Simulation summary

Formula & Symmetry & Functional & Magnetic moment [μB per atom] \\
\hline
BaFeN3 & Cmcm & r2SCAN & 0.00 \\